[DFT-r2SCAN] TiS2 [C2/m], sheet, 1 layer: E_vac − E_VBM = 6.1 eV
[PET-MAD-S 1.6 (machine-learned potential)] ScPd5Sb [P4/mmm], neutral Sc-on-Sb antisite, 28-atom cell, from the pure elements: formation energy = -0.3 eV
[DFT-PBEsol] HfTiRh6 [P4/mmm], neutral Ti-on-Hf antisite, 32-atom cell: density of states within about 0.4 eV of the Fermi energy = 0.914 states/eV per atom
[DFT-HSE06] PtSnS [Pca21, orthorhombic], neutral missing platinum atom, periodic cell with 24 atoms: computed widest band gap in the vicinity of the Fermi level = 0.296 eV, computed HOMO-LUMO energy gap ΔE_HL = 0.296 eV